DFT results

When Ca4Te3S in R3m (temperature: 300, grain: 20) is calculated with DFT-r2SCAN, the lattice thermal conductivity along c at 300 K by the Boltzmann equation in r2SCAN is 0.94 W/(m K).